Calculated properties

Ge3Si in C2/m (+0.5% uniaxial deformation along [100]) was studied in HSE06@PBE, where its calculated bandgap equals 0.94 eV.

TiSOCl6 in P-1 (-1% biaxial strain in the (001) plane) was studied in PET-OMAD-S+D3(BJ) (machine-learned potential), where its volume per atom equals 22.4 Å³/atom.

Within r²SCAN, rhodium palladium nickel silicide (RhPdNi2Si2) in P4mm is found to have a formation energy from the elements of -0.69 eV atom⁻¹.

Within EAM (force field), ZrTaCoNi3 in Cc is found to have a polycrystalline transverse sound velocity of 2.514 km s⁻¹ and a θ_D from the mean sound velocity of 355.1 K.

Within SevenNet-l3i5 (machine-learned potential), Ca2In3MnS8 in R-3m is found to have a volume per atom of 24.2 Å³/atom.

ZrSeTe in P21/m was studied in rev-vdW-DF2, where its volume per atom equals 28.1 Å³/atom.

intermetallic YNiCu in Pmma was studied in HSE, where its calculated bandgap equals 0.00 eV.

Within HSE, LN-type zinc metastannate (+3.6% uniaxial deformation along [1-100]) is found to have a mean strain normal to the load axis of -1.137 %.